We ran r2SCAN+rVV10//rev-vdW-DF2 on the surface reaction CH₃OH_ads → CH₂OH_ads + H_ads on Ru(0001) with 5.9 × 10¹⁴ cm⁻² of preadsorbed O (surface cell area 1.02 nm²) (remark: the same calculation in rev-vdW-DF2 missed its lab check on clean surfaces' barriers; the barrier may be too high, as the path starts above the reactants' lowest state; any barrier to entering the layer is left out) and found that its energy of the transition state relative to the gas-phase reactant is -0.12 eV.